We ran HSE06 ΔSCF on r2SCAN geometries on a vacancy–vacancy defect pair (V_Ca–V_F) in CaF2 in Fm-3m (charge -1, atom: Ca with 7 F at 2.22 to 2.35 Å, 2.5 Å from the defect) (remark: such values missed their lab check, which had only other elements) and found that its change in calcium 2p binding energy from its perfect-crystal value is -0.45 eV.